* Mo2MnB2 (Immm): r2SCAN L* value 79, a* 1, CIE b* 3, metric chroma C*_ab 3
* Ca2Pd4Zn5 intermetallic (Fmmm, no. 69): r2SCAN absorption cross section per unit volume of a small sphere in water from 400 to 700 nm 26 μm²/μm³, absorption cross section per unit volume of a small sphere in water from 700 to 1350 nm 3.9 μm²/μm³
* ErMgSn intermetallic (I4/mmm, no. 139): r2SCAN electron occupation of the 5d subshell per erbium atom 2.2, centre of gravity of the occupied Er 5d states with respect to the Fermi energy -1.85 eV, electron occupation of the 5s subshell per tin atom 1.4, centre of gravity of the occupied Sn 5s states with respect to the Fermi energy -7.56 eV, electron occupation of the 5p subshell per tin atom 3.6, centre of gravity of the occupied Sn 5p states with respect to the Fermi energy -2.21 eV
* magnesium cobalt vanadium oxide (Mg6CoVO8) (P4/mmm, no. 123): r2SCAN+U shifted to the HSE06 gap n(E ⊥ c) at 589 nm 1.84, n (E ∥ c, λ = 589 nm) 2.09
* cesium thulium manganese bromide (CsTmMnBr6) (P312, no. 149): r2SCAN+U+rVV10 V/N 38.1 Å^3/atom
* Sr2MgPt7P3 (I-4m2): r2SCAN ε_2 at 3 eV excluding the intraband (Drude) term 12, ε_2 at 5 eV excluding the intraband (Drude) term 6.2
* Gd2Cu2In intermetallic (P4/mbm, no. 127): r2SCAN plasma frequency ω_p 3.73 eV, RMS Fermi velocity 4.97 ×10⁵ m/s, resistivity–mean free path product (ρλ) 18.5 ×10⁻¹⁶ Ω m², minimum plasma energy ħω_p 3.02 eV, maximum Drude plasma frequency 4.84 eV, ρ_0λ along the best axis 10.5 ×10⁻¹⁶ Ω m²
* Ca4AuSn8 intermetallic (Pmm2, no. 25): r2SCAN plasma frequency ω_p 4.25 eV, RMS Fermi velocity 6.52 ×10⁵ m/s, resistivity–mean free path product (ρλ) 19.3 ×10⁻¹⁶ Ω m², minimum plasma energy ħω_p 2.60 eV, maximum Drude plasma frequency 4.89 eV, ρ_0λ along the best axis 14.8 ×10⁻¹⁶ Ω m²
* potassium vanadium fluoride (K3VF6) (C2/m, no. 12): r2SCAN+U (remark: elastically unstable) stiffness coefficient c44 -2.6 GPa, stiffness coefficient c55 20.1 GPa, stiffness coefficient c66 3.6 GPa, stiffness coefficient c15 5.3 GPa, stiffness coefficient c25 -6.1 GPa, stiffness coefficient c35 -9.3 GPa
* Cs4Au7Sn2 intermetallic (R-3m, no. 166): r2SCAN stiffness coefficient c11 58.5 GPa, stiffness coefficient c12 31.0 GPa, stiffness coefficient c13 26.8 GPa, stiffness coefficient c33 64.1 GPa, stiffness coefficient c44 13.7 GPa, stiffness coefficient c14 -5.3 GPa
* C5H8N2S (Cmcm, no. 63): r2SCAN+rVV10 EFG V_zz (N) -6.25 ×10²¹ V/m², N-site field-gradient asymmetry parameter 0.04, magnitude of C_Q(N) 3.09 MHz, highest NQR transition frequency for N 2.34 MHz, EFG V_zz (S) 21.8 ×10²¹ V/m², S-site field-gradient asymmetry parameter 0.43
* MnNiZnGa (F-43m): r2SCAN ε_2 at 0.5 eV excluding the intraband (Drude) term 15, ε_2 at 0.75 eV excluding the intraband (Drude) term 10, ε_2 at 1 eV excluding the intraband (Drude) term 8.4, ε_2 at 1.25 eV excluding the intraband (Drude) term 8.4, ε_2 at 1.5 eV excluding the intraband (Drude) term 9.0, ε_2 at 2 eV excluding the intraband (Drude) term 7.8
* calcium magnesium zinc oxide (CaMg14ZnO16) (Pmmm, no. 47): r2SCAN shifted to the HSE06 gap absorption threshold for vertical transitions at α = 1 μm⁻¹ 6.13 eV, calculated E_onset − E_g 0.79 eV, absorption threshold for vertical transitions at α = 10 μm⁻¹ 6.68 eV, coefficient of direct absorption for 589 nm light 0.00 per μm, ideal solar cell efficiency η (thickness L = 0.5 μm, direct absorption) 0.0 %
* scandium telluride (ScTe2) (C2/m, no. 12): r2SCAN+rVV10 PDOS(E_F) of scandium 3d orbitals per eV per atom of Sc 0.15, PDOS(E_F) of tellurium 5s orbitals per eV per atom of Te 0.006, PDOS(E_F) of tellurium 5p orbitals per eV per atom of Te 0.13
* Na5GeAs3 (P21/c, no. 14): r2SCAN effective mass of holes in the b direction 0.59 m_0, valence-band hole effective mass at an angle of 14° to the reciprocal axis c* 2.1 m_0, hole mass 14° off the a-axis 3.2 m_0
* CaZn6Al (P4/mmm): r2SCAN magnitude of C_Q(Al) 3.93 MHz, highest NQR transition frequency for Al 1.18 MHz